Computed values

With PET-OMat-S (machine-learned potential), we obtain for a neutral H interstitial in Bi3InTe6 (Cmc21) (40-atom cell, from the pure elements) a ΔE_f of 0.33 eV.
With GGA-PBEsol, we obtain for neutral Sn on the In site in InNiSn (F4̄3m) (24 atoms per supercell) a density of states N(E) averaged over approximately E_F ± 0.4 eV of 0.379 states/eV per atom.
Calculations on the (100) surface of Pd7Ni5 (C2/m) (5.4 Å film) with r²SCAN yield a calculated band-gap energy of 0.00 eV.
With GGA-PBEsol, we obtain for the (110) RuPdP surface (F4̄3m) (d_slab = 3.9 Å) a surface energy of 1.88 J/m².
Calculations on a (100) slab of MgLa₂P₂ (≈12-Å-thick layer with the outermost La substituted by Sc, indices in the ordered crystal's lattice basis) with HSE yield a calculated band-gap energy of 0.00 eV.
With HSE, we obtain for CsKS (P4/nmm) a calculated smallest valence-to-conduction band gap at the same k-point of 3.263 eV.
With HSE, we obtain for the (100) Ra₂MgF₆ surface (I4/mmm) (d_slab = 8.2 Å) a calculated smallest valence-to-conduction band gap at the same k-point of 7.300 eV.
Calculations on the (001) facet of scandium monogermanide (ScGe) (Pnma) (d_slab = 5.4 Å) with r²SCAN yield a work function of 3.62 eV.
Calculations on KVHFCl₂ (Pmmm) with r²SCAN (remark: doubtful: it includes the strain energy of another functional's geometry) yield a ΔH_mix relative to KVF₂Cl₂ (P4/mmm) and KVH₂Cl₂ (P4/mmm) of -9.935 meV per atom.
Calculations on Li₂TlI₃ (P4̄m2) with mBEEF (remark: doubtful) yield a hole effective mass (harmonic mean over directions) of 1.425 mₑ.
Calculations on a neutral vanadium-site vacancy in TiVO₃ (R32) (40 atoms per supercell) with r²SCAN yield an average outward displacement of the defect's nearest neighbors of 0.110 Å and a maximum host-atom displacement Δr_max of 0.199 Å.
Calculations on Sr3Pt4Ge2 (C2/m) with r2SCAN+SOC yield a density of states N(E) averaged over approximately E_F ± 0.4 eV of 0.402 states/eV per atom.
Calculations on NaAlSe₂ (I4/mcm) with optB86b-vdW (remark: doubtful: it includes the strain energy of another functional's geometry) yield an E_form of -1.05 eV/atom.
With SOGGA11, we obtain for vanadium replacing Pt in PtSSe (R3̄m) (substituted fraction x = 1/8) (remark: doubtful: it includes the strain energy of another functional's geometry) a substitution energy of -0.90 eV.
Calculations on the (001) RuNbO₄ surface (P4̄2₁m) (d_slab = 11.5 Å) with r2SCAN+D3(BJ)-ATM yield a work function of 4.67 eV.
With HSE, we obtain for Pd₃NiSe₄ (P4₂/m) (remark: doubtful: the average over energy may be far from the value at the Fermi level itself, and can even change the other way) a density of states N(E) averaged over approximately E_F ± 0.4 eV of 0.050 states/eV per atom.
With r2SCAN+SOC, we obtain for a neutral Zn-on-Si antisite in SrCaZn2Si2 (P-3m1) (24-atom cell, from the pure elements) a ΔE_f of 1.17 eV.
Calculations on CaAg₂Se₂ (P3̄m1) with HSE yield a calculated widest gap in the density of states around E_F of 1.519 eV and a calculated HOMO-LUMO energy gap ΔE_HL of 1.519 eV.
Calculations on Sn₂AsTe (R3m) with HSE (remark: doubtful: it includes the strain energy of another functional's geometry) yield an E_form of -0.08 eV/atom.
Calculations on a (010) slab of Sc₆Au₅Ag (~7 Å slab cut parallel to {110} of the cubic parent structure, with Li occupying the outermost Au sites) with OFR2 yield a density of states N(E) averaged over approximately E_F ± 0.2 eV of 1.432 states/eV per atom.
Calculations on the (110) surface of RuRh3 (P4/mmm) (7.5 Å film) with GGA-PBEsol yield a surface energy of 3.04 J/m².
With GGA-PBEsol, we obtain for the (100) Cs₂MnF₂Cl₄ surface (I4/mmm) (d_slab = 3.4 Å) a net magnetic moment μ of 0.33 μ_B/atom.
With GGA-PBEsol, we obtain for the (110) SrAuAs surface (I4₁md) (d_slab = 7.7 Å) an electron affinity (EA) of 3.56 eV.
With HSE, we obtain for the (112̄0) ScTlGeCl₆ surface (P312) (d_slab = 6.7 Å) a mean nearest-neighbour (NN) spacing of 2.450 Å, a film thickness measured between the outermost atomic centers of 5.818 Å and a closest atom–atom distance of 2.271 Å.